Calculated properties

Q: What does PET-MAD-S 1.6+D3(BJ) (machine-learned potential) give for Cs4TeHI [I4mm, No. 107]?
A: The second-order elastic constant C44 is 4.18 GPa, the isotropic Poisson ratio (VRH) is 0.297, the v_L (polycrystal) is 2.142 km/s, the polycrystalline transverse sound velocity is 1.150 km/s and the Debye temperature Θ_D from the average sound velocity is 106.9 K.

Task: estimate the PBEsol result for ordered InAs0.4Sb0.6 [I-4m2, No. 119].
Answer: second-order elastic constant C44 28.99 GPa, isotropic Poisson ratio (VRH) 0.297, calculated Vickers hardness (empirical relation) 3.349 GPa, v_L (polycrystal) 3.682 km/s, polycrystalline transverse sound velocity 1.980 km/s and Debye temperature Θ_D from the average sound velocity 207.4 K

Q: What does MACE-MPA-0 (machine-learned potential) give for SnTl2ZnP4 [I-42m, No. 121]?
A: The second-order elastic constant C44 is 28.15 GPa, the max. Γ phonon freq. (computed cell) is 296.8 cm^-1, the isotropic Poisson ratio (VRH) is 0.350, the v_L (polycrystal) is 3.933 km/s, the polycrystalline transverse sound velocity is 1.891 km/s and the Debye temperature Θ_D from the average sound velocity is 215.3 K.

Q: What does PBEsol give for IrIn2 [I4/mcm]?
A: The second-order elastic constant C44 is 51.94 GPa, the ħω_p (directional average) is 6.273 eV, the bare in-plane plasma frequency ω_p,ab is 6.711 eV, the Drude plasma frequency for light polarized along c is 5.289 eV, the mean ρ_0 × λ over crystal directions is 10.00 10⁻¹⁶ Ω m² and the resistivity–mean free path product in the basal plane is 8.975 10⁻¹⁶ Ω m².